Calculated properties

compound; symmetry; case; functional; remark; result
amorphous SiO2 with 4.1 F per nm²; -; ligand transfer F* + AlCl3 → Cl* + AlFCl2, which hands Cl to a top Si atom (originally bonded to 3 O and 1 F), 1.45 nm² cell; ωB97M-V//r2SCAN+rVV10; "not checked against measurements; one patch of a glass that a learned potential made; the surface is metastable, as it has a lower form"; "adsorption energy E_ads prior to reaction, with negative values for exothermic adsorption -0.90 eV; reaction energy ΔE = E(separated products) − E(separated reactants) 0.32 eV; reaction energy from the separated reactants to the adsorbed products, before desorption -0.65 eV; E_des(product) 0.97 eV"
gas-phase conversion of B(CH3)3 to BBr(CH3)2 via protonolysis by HBr with release of CH4; -; -; r2SCAN-D4//ωB97X-D3(BJ); the same calculation in ωB97M-V missed its lab check on activation energies; ΔH‡(298 K) relative to separated reactants on the singlet surface 46.5 kJ mol⁻¹
TiAlN2; I41/amd; C trapped at a vacancy of Al, C next to 1 N, host N displaced off the lattice sites; r²SCAN; rough, from a coarse k-mesh; relaxation volume ΔV_rel 8.5 Å³
a bilayer of SnSSe (S-Sn-Se from the bottom) on GaSe midway between AbbA BaC and AbbA CbA stacking; -; sites lettered from the bottom, anions in capitals, strained to a common lattice; optB86b-vdW; "not checked against measurements; sensitive to the choice of valence shells"; "ΔE vs. AbbA BaC stacking 13.71 meV per unit cell; interlayer gap Δz between the interfacial atomic planes 3.164 angstrom"
rutile GeO2; P42/mnm; Sc on Ge's site, net spin 1 μB at charge 0 and 0 μB at charge -1; DD-r2SCAN; -; "E(0/-1) - E_VBM 0.91 eV; E_CBM - E(0/-1) 4.09 eV"
initially bare cubic TaN(100) with 5.2 N per nm² removed and 3 F put in place of each; -; reaction N(surface) + 3/2 F2(g) → 3 F(surface) + 1/2 N2(g), 0.77 nm² cell; RPBE//r2SCAN+rVV10; "not checked against measurements; a rebuilt layer, which a real surface needn't reach; r2SCAN+rVV10's magnetism here may be an artefact; the slab may be too thin; the starting surface has a lower form"; avg. reaction energy, zero to current coverage -10.95 eV
one Co atom on free-standing monolayer 1H-MoSe2 with two neighbouring empty Se columns; -; at the transition state for passing through; r2SCAN+rVV10; the path didn't fully converge; local magnetic moment on the Co atom from Hirshfeld partitioning 1.99 Bohr magnetons
Ge(110) with a monolayer of H (one on each outermost Ge atom); -; etch step (*Ge)(*GeH)2Ge• + NF3(g) → (*Ge)(*GeH)2GeF + NF2(g) (the dangling bond taking F from NF3), 1.36 nm² cell; r2SCAN+rVV10; -; "Δμ⊥ per cell (initial surface → TS, outward positive) -0.02 e Å; TS Hirshfeld charge (reacting Ge atom) 0.04 e; TS Hirshfeld charge (reacting N atom) 0.21 e; TS Hirshfeld charge (reacting F atom) -0.13 e; Δμ per cell along the outward normal (final minus initial surface, any gaseous product removed) -0.14 e Å"
InP (F-43m) with B on 3.12% of the In sites (6.1×10²⁰ cm⁻³); -; periodic array of neutral dopants, at the undoped r2SCAN+rVV10 lattice, no spin-orbit coupling; HSE06 on r2SCAN geometries; not checked against measurements; electron–dopant coupling strength (RMS matrix element × cell volume, Δk = 0.93 Å⁻¹, 0.90 eV from the CB edge) 250 eV Å³
reaction HCl* → Cl* + H* on Al/Rh-terminated RhAl(110) precovered with 8.9 O per nm²; -; 1.01 nm² cell; rev-vdW-DF2; "this method missed its lab check on clean surfaces' barriers; the surface itself rearranges; the saddle has no imaginary mode on a rigid slab; may include a further rebuilding of the surface"; reverse activation energy relative to the separately adsorbed products 1.24 eV
NbB2; P6/mmm; Pt interstitial (Pt_i); PBEsol on r2SCAN geometries; "not checked against measurements; it pushes an atom of B off its site"; E_sol(Pt) vs. bulk Pt 6.85 eV
gaseous In(iPr-fmd)2; -; name: bis(N,N'-diisopropylformamidinato)indium; G0W0@ωB97X-D3(BJ)//ωB97X-D3(BJ); not checked against measurements; "IE of occupied level 25, numbered from the top with degenerate levels merged 23.0 eV; IE of occupied level 26, numbered from the top with degenerate levels merged 23.5 eV; IE of occupied level 27, numbered from the top with degenerate levels merged 23.6 eV; IE of occupied level 28, numbered from the top with degenerate levels merged 24.7 eV; IE of occupied level 29, numbered from the top with degenerate levels merged 26.6 eV; IE of occupied level 30, numbered from the top with degenerate levels merged 28.7 eV"
baddeleyite (ZrO2); -; vacancy–Mg complex (VO–MgZr), charge +1, spin 1/2, on the O site with 3 Zr at a mean 2.09 Å, about C1 symmetry, nucleus: Mg with 6 O at 2.06 to 2.19 Å, part of the defect, 2.19 Å from the atom with the most spin; DD-PBE0 on HSE06 geometries; "this charge is never the stable one; the isotropic part lacks core polarization"; "²⁵Mg isotropic hyperfine coupling constant 2.42 MHz; ²⁵Mg axial hyperfine parameter b (A∥ = a + 2b) -0.33 MHz"
perovskite-type LaLuO3; -; (111) film at +2% biaxial strain, space group P21/c; PBEsol; not checked against measurements; "minimum Γ-point optical phonon wavenumber (20-atom cell, without LO/TO splitting) 77 cm-1; highest zone-centre optical phonon frequency in the 20-atom cell without LO-TO splitting 624 cm-1"
the intermediate in the aqueous oxidation of the Si-C bond of Si(OH)F2-CH2SiH3 (a cluster model of SiC or SiCO) by H2SO5; -; "3 further explicit waters, etchant at 1 mol/L, its parts already together, multistep oxidation; at this point: adduct"; B3LYP-D4/C-PCM; -; r(Si–C_leaving) 1.856 angstrom
ZnInGaO4; R3m; In-site As (AsIn), ordered model, neutral; HSE06 (partly with r2SCAN force constants) + T-matrix; "not checked against measurements; the real, disordered material conducts heat much less well"; frequency of the lowest phonon-scattering resonance, sharp or broad, determined from scattering phase shifts 2.7 THz